1. amorphous oxide with a metal composition of In:Ga:Zn = 1:1:2, O atom (neighbours Ga at 1.80 Å (which has 4 O), Zn at 1.96 Å (4 O), Zn at 1.96 Å (4 O)), quenched structure 2, no defects, broadening of 1 eV, energy axis shifted so the ZnO peak matches experiment: r2SCAN with half a core hole (remark: not checked against measurements; a learned potential made the glass) O K-edge XAS peak cross-section (1st of 3 peaks) 1.36 Mb, absolute height of the 2nd of 3 peaks in the oxygen K-edge absorption spectrum 0.64 Mb, σ_peak (O K-edge XAS, peak 3 of 3) 0.56 Mb
2. isolated neutral S–Ti diatomic system, head-on impact, CM-frame energies, lowest electronic state obtained: scalar-relativistic PBE0 (remark: not checked against measurements) classical turning point at 1 eV 1.577 Å, classical turning point at 3 eV 1.522 Å, classical turning point at 10 eV 1.388 Å, classical turning point at 30 eV 1.186 Å, classical turning point at 100 eV 0.925 Å, classical turning point at 300 eV 0.699 Å
3. wurtzite GaN with Sc on 16.7% of the cation sites, with the dopants filling whole columns along c, stress-free, Ga40Sc8N48 cell, lowest unconstrained path found for polarization reversal in 48 formula units: HSE06 on r2SCAN+rVV10 geometries (remark: not checked against measurements) energy barrier for polarization reversal 92.9 meV per formula unit
4. α-quartz SiO2(0001) with 9.7 geminal silanols per nm², etch step (*O)SiF3 + NH3(g) → *OH + SiF3(NH2)(g) (NH3 breaking the last Si-O back bond; once the site has reacted with 1 HF), 1.44 nm² cell: RPBE//r2SCAN+rVV10 (remark: r2SCAN+rVV10 missed its lab check on barriers; a higher saddle may lie on the way) reaction barrier measured from the adsorbed initial state 1.11 eV, ΔE‡ measured from the separated reactants 0.60 eV, reverse barrier height (from an intermediate state) 0.68 eV
5. gaseous Ru(C6H6), name: (benzene)ruthenium: PBE0-D3(BJ)//ωB97X-D3(BJ) (remark: the singlet is spin-contaminated, so the true gap is probably about twice this) Eel(S = 0) − Eel(S = 1) 0.36 eV
6. electron ionization of gaseous GeH(CF3) with neutral loss of GeH to leave CF3⁺ and 2 free electrons: PBE0-D3(BJ)//ωB97X-D3(BJ) (remark: not checked against measurements) thermochemical onset at 0 K 11.64 eV
7. hydroxylated m-ZrO2(-111) with 4.5 × 10¹⁴ bridging OH/cm², reaction Hf(MeCp)2Me2 → Hf(MeCp)2Me* + Me* (Hf(MeCp)2Me2 = dimethylbis(methylcyclopentadienyl)hafnium), A = 1.33 nm², P = 10 Pa: transition-state theory on r2SCAN+rVV10 (remark: this method missed its lab check on sticking probabilities; the product can fall back, so it assumes a further step that takes 1 s; with estimated vibrations) log₁₀ of the net reaction rate per surface site (s⁻¹) at 150 °C, side reactions ignored 0.3, log₁₀ of the net reaction rate per surface site (s⁻¹) at 250 °C, side reactions ignored -2.6, log₁₀ of the net reaction rate per surface site (s⁻¹) at 350 °C, side reactions ignored -4.6, log₁₀ of the net reaction rate per surface site (s⁻¹) at 450 °C, side reactions ignored -6.0
8. gaseous GeCl2Br, name: bromodichlorogermyl radical: ωB97M-V without VV10//ωB97X-D3(BJ) dipole moment 1.18 D
9. AlN: r2SCAN meta-GGA nearest-neighbor Al–N distance (3 N atoms) 1.89 Å, Al–N stretching force constant for the 3 nearest N neighbors 9.0 eV/Å², interatomic distance r(Al–N) to the 4th closest N atom 1.90 Å, Al–N stretching force constant for the 4th nearest N atom 8.2 eV/Å²
10. wet-etch step in which HF and H3O⁺ in water jointly break the Si-O bond of the SiO2 cluster model Si(OH)2F-OSiH3, 3 additional explicit water molecules, 1 M preassociated etchant, associative pathway: PBE0-D3(BJ)/SMD//B3LYP-D4 (remark: this method missed its lab check; in ωB97M-V/SMD it lies below a neighboring minimum, so is no barrier from that side) Gibbs free energy of the second transition state (H transfer) relative to the separated reactants at 25 °C 31.7 kJ mol⁻¹
11. the reaction AlH3Cl* → AlH3* + Cl* on Al-terminated RuAl(100): rev-vdW-DF2 (remark: this method puts whole depositions too far uphill) ΔE of reaction with adsorbates at infinite separation 0.41 eV
12. amorphous indium-gallium oxide (3:1 In:Ga), In atom (bonded to 6 O at 2.10 to 2.60 Å), non-defective cell, melt-quench realization 2: LAK on r2SCAN geometries (remark: such values missed their lab check, which had only other elements; a learned potential made the glass) indium-115 quadrupolar coupling C_Q 226 MHz
13. freestanding 1T-SnSe2 monolayer with one O adatom: r2SCAN+rVV10 (remark: the same atoms are lower as another defect; not checked against measurements) binding energy of the free neutral atom to the sheet (positive if bound) 3.55 eV
14. Si, substitutional manganese impurity: r2SCAN with HSE06 band edges (remark: such peaks were too low in GaN; this method missed its lab check on levels) photoluminescence peak energy for radiative recombination of a valence-band hole with the defect in charge state -1 0.72 eV
15. amorphous gallium-zinc oxide (2:1 Ga:Zn), O atom (bonded to 3 Ga at 1.85 to 2.20 Å), non-defective cell, melt-quench realization 2: r2SCAN meta-GGA (remark: such values missed their lab check; a learned potential made the glass) oxygen-17 quadrupolar coupling C_Q 4.64 MHz, electric-field-gradient (EFG) asymmetry η 0.55
16. S in place of one Ru atom 0.7 Å below the Ru(10-10) surface, S relaxes off the site: r2SCAN+rVV10 on rescaled rev-vdW-DF2 geometries (remark: the same calculation in rev-vdW-DF2 missed its lab check on pure metals) substitutional formation energy E_f (μ_S from gaseous H2S minus H2, μ_Ru from bulk solid Ru) -1.38 eV, segregation energy E_seg with respect to the same type of site at a depth of 4.6 Å (negative if this site is favoured) -3.49 eV
17. isolated neutral Be–Ba diatomic system, lowest-lying state found, measured from the free-atom dissociation limit: scalar-relativistic CCSD(T) (remark: not checked against measurements) two-body interaction energy at 0.125 Å separation 10150.9 eV, two-body interaction energy at 0.15 Å separation 7413.7 eV, two-body interaction energy at 0.2 Å separation 4340.0 eV, two-body interaction energy at 0.25 Å separation 2714.4 eV, two-body interaction energy at 0.3 Å separation 1795.3 eV, two-body interaction energy at 0.35 Å separation 1252.5 eV
18. F⁻-mediated splitting of GeF3-SnH3 (GeSn model cluster) at its Ge–Sn bond under aqueous conditions, 3 added explicit waters, c(etchant) = 1 mol/L, along the associative path: ωB97M-V/C-PCM//B3LYP-D4 (remark: this method missed its lab check) relative Gibbs energy of TS4 (Ge-O bond forming, 25 °C, separated reactants = 0) 80.4 kJ mol⁻¹, Gibbs energy of the fourth intermediate relative to the separated reactants (with the bond broken and a new group on the center, 25 °C) 57.8 kJ/mol, free energy of TS5 (2 H transfers) relative to isolated reactants at 25 °C 70.3 kJ mol⁻¹, ΔG(separated reactants → product complex) at 25 °C -27.6 kJ mol⁻¹
19. orthorhombic TiSi2 (Fddd, #70), sulfur interstitial, ground-state site, kick-out geometry with S on the Si site, S neighbors: 5 Ti and 4 Si, matrix Si shifted off-lattice, S source gas: S2: RPBE on rescaled r2SCAN geometries (remark: not checked against measurements) heat of solution without zero-point correction 2.02 eV, solution energy with zero-point vibrational energy (ZPVE) evaluated at the r2SCAN level 2.05 eV
20. fcc iridium (100) surface beneath a thin melt-quenched layer of SiC, layer atom density 44 per nm², sample mean (N = 2), simulation cell area 118 Å²: r2SCAN meta-GGA (remark: a learned potential made the layer) mean Ir-Si bond length at the interface with the substrate, added-atom bonds only 2.42 Å
21. H adsorbed on clean Ni(111), coverage 9.6 nm⁻², removal of one surface atom as Ni(g), surface area of 0.62 nm² per cell: RPBE//r2SCAN+rVV10 (remark: not checked against measurements; an upper bound; its electronic state is in doubt) removal energy at the easiest site found, with any ligands taken from the surface 5.30 eV
22. perovskite LaScO3, (001) film at -3% biaxial strain, space group P21/m: r2SCAN+rVV10 (remark: not checked against measurements) proportion of the valence band edge derived from oxygen states 0.96, Sc contribution to the conduction band minimum 0.58, La contribution to the conduction band minimum 0.37, O contribution to the conduction band minimum 0.05
23. monoclinic As2Se3 (C2/m, #12), sodium on the arsenic site, 4i Wyckoff site, 3 Se neighbours, mean distance 2.47 Å, chemical potentials set to the elemental phases: r2SCAN+rVV10 with HSE06 band edges (remark: not converged with the cell's size; not checked against measurements) defect formation energy with EF halfway between the VBM and CBM -1.67 eV, thermodynamically stable charge state at EF = E_VBM + Eg/2 -2 e
24. ZnO:Mg (16.7 cat%), layered hexagonal structure with the layers fixed flat, Zn40Mg8O48 SQS supercell, one configuration, coherent with wurtzite (0001) at -2% biaxial strain: r2SCAN meta-GGA (remark: not checked against measurements) a lattice parameter 3.176 Å, c lattice parameter 5.208 Å
25. interstitial B atom at the 3C-SiC(111)/tetragonal WSi2(110) coincidence interface with Si termination on the SiC side, area per solute 0.71 nm², supercell with 4:9 surface cells, rotation angle 0.2°, in-plane strains in SiC of -1.7% and -2.5%: RPBE (remark: the same calculation in r2SCAN missed its lab check; an idealized interface, with no sites tried inside the SiC; includes a transfer of charge that parted faces wouldn't have) Rice-Wang change in cleavage work per impurity atom (negative when embrittling), impurity left on the SiC side of the cleaved interface -1.40 eV
26. clean TiN(100) surface, ordered monolayer of the sulfonic acid C12H26O3S (R-SO3H → RSO3* + ½ H2, R = dodecyl), Γ = 3.74 molecules nm⁻², 1/cell: rev-vdW-DF2 (remark: this kind of calculation missed its lab check) monolayer thickness (top atom of the uncoated surface to top atom of the molecules, excluding H) 12.5 Å
27. gaseous Si2H5Cl, name: chlorodisilane: ωB97M-V without VV10//ωB97X-D3(BJ) dipole moment 1.39 D, mean static electronic polarizability ⟨α⟩ 10.8 Å^3
28. wurtzite AlN alloyed with La at 25% of the cation sites, stress-free, one Al36La12N48 SQS, most favourable unconstrained ferroelectric reversal path identified in a cell of 48 f.u.: r2SCAN meta-GGA (remark: not checked against measurements) energy barrier for polarization reversal 48.7 meV per formula unit
29. cation-codoped polar orthorhombic Hf0.5Zr0.5O2 containing La (12.5% of cation sites) and W (6.25% of cation sites), zero stress, single Hf13Zr13La4W2O64 SQS, single domain, axis 1 ∥ long axis, axis 3 ∥ P (fluorite reference): r2SCAN+rVV10 (remark: not checked against measurements) elastic stiffness C11 276 GPa, elastic stiffness C22 336 GPa, elastic stiffness C33 335 GPa, elastic stiffness C23 129 GPa, elastic stiffness C13 92 GPa, elastic stiffness C12 119 GPa
30. gas-phase reaction CH3CH2SH + Si(OCH3)(OSiH3)3 → Si(OH)(OSiH3)3 + CH3CH2SCH3, second reactant: a molecular model of a methoxy group; surface modeled: silica: PW6B95-D3(BJ)//ωB97X-D3(BJ) (remark: not checked against measurements) H(products) − H(reactants) at 298 K -42.2 kJ mol⁻¹
31. InP (F-43m) with Bi on 3.12% of the P sites (6.1×10²⁰ cm⁻³), periodic array of neutral dopants, at the undoped r2SCAN+rVV10 lattice, no spin-orbit coupling: LAK on r2SCAN geometries (remark: not checked against measurements) change in energy with doping of the lowest level arising from valence band edge splitting -0.487 eV, spectral weight of the lowest sublevel of the split valence band edge 16 %, doping-induced shift of the second-lowest VBM-derived level 0.150 eV, spectral weight in the next-to-lowest level arising from valence band edge splitting 83 %
32. one Ir atom on suspended single-layer 1H-WS2 containing one W vacancy: HSE06+rVV10 on r2SCAN+rVV10 geometries (remark: the same calculation in r2SCAN+rVV10 missed its lab check) depth of the deepest binding site below the free-atom energy (positive if bound) 10.65 eV, energy at the global minimum site vs. adatom on the pristine sheet -7.96 eV